Calculated properties

Q: What does DFT-r2SCAN give for an O atom (bonded to 3 In; to 4 In without the defect; 3.51 Å from the defect) at an O vacancy with one H 2.7 Å away (charge -1; as H on metal; the missing O was bonded to 2 In and 1 Ga; the metals nearest to the vacant site are In at 1.5 Å, Ga at 1.7 Å, In at 2.9 Å, Zn at 3.2 Å and In at 3.3 Å) in amorphous indium gallium zinc oxide with an atomic ratio of In:Ga:Zn = 3:1:1 (remark: not checked against measurements; a learned potential made the glass; metals trap two of the electrons, and in HSE06 such forms are almost never as stable as charge +1; includes a lasting rearrangement of the glass; without the cell's charged background, about 0.2 eV higher per unit of positive charge; with the core hole its sign may differ)?
A: The initial-state chemical shift of the O 1s binding energy from its mean in the defect-free film is 0.00 eV and the O 1s binding energy shift in the initial-state approximation, relative to the same atom without the defect is -0.40 eV.

Task: estimate the harmonic transition-state theory on r²SCAN+rVV10//rev-vdW-DF2 result for the reaction Mo(C<sub>6</sub>H<sub>6</sub>)(CO)<sub>3</sub>* → Mo(cyclo[CCHCHCHCHCH])(CO)<sub>3</sub>* + H* on the (110) surface of Mo precovered with 9.1 NH per square nanometre (slab area 1.75 × 10⁻¹⁴ cm² per cell) (remark: the same calculation in rev-vdW-DF2 missed its lab check on clean surfaces' barriers; the barrier may be too high, as the path starts above the reactants' lowest state; counts from the reactant's rearranged layer; the top may be too high, as its layer is in a higher form than the reactant's; may be too fast, as any rise to the separated fragments isn't counted).
Answer: base-10 logarithm of the reaction probability per incident gas molecule at 300 °C, if not blocked by the layer 0.0

Q: What does ωB97M-V//ωB97X-D3(BJ) give for the gas-phase ligand exchange Zr(C2H5)Cl3 + Zn(C2H5)2 → Zr(C2H5)2Cl2 + Zn(C2H5)Cl (remark: not checked against measurements)?
A: The reaction enthalpy ΔH<sub>r</sub> (298 K) is 32.4 kJ/mol, the Gibbs free energy of the products relative to the reactants at 100 °C and 1 bar is 37.2 kJ/mol, the Gibbs free energy of the products relative to the reactants at 200 °C and 1 bar is 38.1 kJ/mol, the Gibbs free energy of the products relative to the reactants at 300 °C and 1 bar is 38.8 kJ/mol and the Gibbs free energy of the products relative to the reactants at 400 °C and 1 bar is 39.5 kJ/mol.

Q: What does r²SCAN+rVV10 on rev-vdW-DF2 geometries give for an ordered monolayer of the thiol C6H5F9S (R-SH → RS* + ½ H2, R = 1H,1H,2H,2H-perfluorohexyl) on clean gold (111) surface (remark: this kind of calculation missed its lab check; without the metal adatoms that real thiolates bind; without the herringbone reconstruction)?
A: The coverage Γ of lowest E per molecule (tested at 2.29, 2.75 and 3.43) is 2.29 molecules/nm².